Simulation summary

DFT-LDA run on Sr2HfZrS2O4 (I4/m) finished: lattice constant a = 5.718 Å, c-axis length = 9.997 Å, ρ = 5.823 g/cc, average distance from each atom to its closest neighbor = 2.306 Å
DFT (PBE) run on Fe5Co4Pt2Ni3 (P4mm), +1.5% uniaxial strain along [001] finished: lattice constant a = 2.867 Å, c-axis length = 20.59 Å, ρ = 10.61 g/cc, average distance from each atom to its closest neighbor = 2.464 Å, shortest Pt–neighbor distance in the first coordination shell = 2.644 Å, longest center-to-vertex distance in the Pt coordination polyhedron = 3.058 Å
DFT (PBEsol) run on Ag₃Na₃O₂I₂ (P-4m2), (001) biaxial strain, ε = -1% finished: lattice constant a = 4.589 Å, c-axis length = 9.087 Å, ρ = 5.886 g/cc, average distance from each atom to its closest neighbor = 2.451 Å, shortest Ag–neighbor distance in the first coordination shell = 2.219 Å, longest center-to-vertex distance in the Ag coordination polyhedron = 2.299 Å
DFT (PBE) run on Ge₂ZrTiO₆ (P4/mmm) finished: lattice constant a = 4.026 Å, c-axis length = 7.966 Å, ρ = 4.891 g/cc, average distance from each atom to its closest neighbor = 2.115 Å, shortest Ge–neighbor distance in the first coordination shell = 2.711 Å, longest center-to-vertex distance in the Ge coordination polyhedron = 2.958 Å